compound	space group	case	theory	remark	result	lab value
NiRu	-	slab model of the (110) surface, t_film ≈ 9 Å, surface ∥ parent {100}_cubic, outermost Ru → Fe	DFT-PBE	-	magnetic moment 0.80 μB per atom	-
trigonal Ga2TeSe	P3m1, #156	isolated sheet, 2L	DFT (LDA)	-	ionization energy 5.10 eV	-
rutile titania	-	neutral V_Ti, supercell size: 48 atoms, chemical potential limit: O-rich	RPBE	doubtful: it includes the strain energy of another functional's geometry	formation energy 5.20 eV	-
LiGe	I41/a	(110) surface, 3.5 Å film	DFT-PBEsol	-	work function 3.35 eV	-
orthorhombic AuTaZr2	Ama2, #40	-	PET-MAD-S 1.6 (machine-learned potential)	-	shear modulus (Hill average) 59.94 GPa; Young's modulus (Hill average) 156.1 GPa; highest zone-centre vibration of the computed cell 244.7 cm⁻¹; energy of mixing from Zr3Au and Ta3Au in the Pm-3n structure 24.71 meV/atom	-
orthorhombic Zr2NdLaO7	Imma, #74	-	DFT-PBEsol	-	mean distance from La to its 8 nearest neighbours 2.526 Å	-
Cr2Si2TeS5	-	sheet	rSCAN	not the ground state; doubtful: it includes the strain energy of another functional's geometry	formation energy -0.71 eV per atom	-
hexagonal InAlO3	P6_3/mmc, #194	-	MACE-MPA-0 (machine-learned potential)	-	volume 11.2 Å³ per atom	-
orthorhombic LiNa3C4	Pmm2, #25	-	DFT-PBE	-	mean distance from Na to its 7 nearest neighbours 2.681 Å	-
Sc2InAl2N5	C2/m	(100) surface, 4.4 Å film	DFT-PBEsol	-	work function 3.02 eV	-
hexagonal Sn (elemental tin)	P6_3/mmc, #194	Sb_Sn (site 1 of 2), Sb doping level: 12.5%	DFT-PBEsol	-	density of states within about 0.4 eV of the Fermi level 0.346 states/eV per atom	-
monoclinic AlSc4N5	C2/m, #12	-	WC	doubtful: it includes the strain energy of another functional's geometry	formation energy -1.89 eV per atom	-
hcp cobalt metal	-	-	WC	doubtful	mean Fermi velocity 3.467 10⁵ m/s	-
rocksalt tungsten monocarbide	-	-	DFT-r2SCAN	-	density of states within about 0.4 eV of the Fermi level 0.492 states/eV per atom	-
corundum-type titanium sesquioxide	R-3c, #167	-	DFT-PBE	doubtful: it includes the strain energy of another functional's geometry	formation energy -2.90 eV per atom	formation enthalpy = -1520.8 kJ/mol (298 K)
FeS2	-	(001) film, about 8 Å thick, with Se for the outermost S	HSEsol	-	ionization energy 5.84 eV	-
tetragonal NbTiO4	P-42_1m, #113	-	DFT-PBE	-	elastic constant C44 94.06 GPa; largest spin moment on one atom 0.217 μB	-
Ca3P2O8	R-3m	-	HSEsol	-	calculated band gap 7.37 eV	-
cubic V4C3N	Pm-3m, #221	neutral Vac_C, 32-atom simulation cell, with respect to the elemental phases	DFT-PBEsol	-	formation energy -0.37 eV	-
trigonal Ta2ZrC3	P-3m1, #164	-	DFT-r2SCAN	-	formation energy -0.88 eV per atom	-
monoclinic Ga3In3S2Se4	Cm, #8	-	HSE06@PBE	-	calculated band gap 1.45 eV	-
monoclinic Al3CuHf2	Cm, #8	-	DFT-PBEsol	-	density of states within about 0.4 eV of the Fermi level 0.386 states/eV per atom	-
monoclinic Al3GaAs4	P2/m, #10	Pb_Al (site 3 of 3), sublattice concentration 1/12	PBE+D3(BJ)	-	density of states within about 0.4 eV of the Fermi level 0.358 states/eV per atom	-
MgCdZn2S4	Amm2	In substituting for Mg, 1 in 4	DFT-PBEsol	-	lattice constant a 3.924 Å; lattice constant b 7.827 Å; lattice constant c 11.29 Å; mean distance from the doped site to its 4 nearest neighbours 2.602 Å; change in volume per atom 1.754 %	-
Ga2SeS	P-3m1	sheet, 2 layers	PBE+D3	-	ionization energy 5.60 eV	-
rhombohedral GaAl2InO6	R3, #146	-	DFT-PBEsol	-	volume 9.7 Å³ per atom	-
orthorhombic TiSi (titanium monosilicide)	Cmmm, #65	-	DFT (LDA)	-	density of states within about 0.2 eV of the Fermi level 0.601 states/eV per atom	-
KCl (muriate of potash)	-	slab model of the (110) surface, around 9 angstroms thick, outermost potassium swapped out for rubidium	HSE06@PBE	-	calculated band gap 5.61 eV	-
C54-titanium disilicide	-	-	revPBE	-	density of states within about 0.2 eV of the Fermi level 0.361 states/eV per atom	-
rhombohedral Al3InO6	R3, #146	Pb_In, sublattice concentration 1/4	DFT (LDA)	doubtful: it includes the strain energy of another functional's geometry	substitution energy 2.93 eV	-
(11-20)-oriented rhombohedral GaInAsBi surface	R3m, #160	8.9-Å-thick slab	DFT-PBEsol	doubtful: it includes the strain energy of another functional's geometry	surface energy 0.47 J/m²	-
monoclinic Zn3Cd2S4Se	Cm, #8	As_S (site 4 of 4), sublattice concentration 1/12	DFT-PBE	doubtful	net spin moment of the cell 0.411 μB; largest spin moment on one atom 0.060 μB	-